Calculated properties

Within ωB97M-V/SMD//B3LYP-D4, the first transition state (TS1) along the pathway by which HF breaks the Ga–O bond of Ga(OH)F(H2O)-OGa(OH)2(H2O) (a cluster representing Ga2O3) in water (3 further explicit waters, etchant at 1 mol/L, a path on which the metal first binds the new group; at this point: Ga-F forms and 2 H transfers) is found to have a bond order (Wiberg) of the Ga–O linkage to the departing fragment of 0.48, a central Ga atomic charge (IAO) of 1.40 e, an IAO partial charge of the leaving oxygen atom of -0.83 e and a bond order (Wiberg) of the nascent Ga–F bond of 0.16.